Cu3SbTe2Se2 (C2) by SG4 (remark: doubtful: it includes the strain energy of another functional's geometry) → formation energy -0.06 eV per atom
Ca4Zn4AsP3H4 (Cm) by DFT (PBEsol) → formation energy -0.72 eV per atom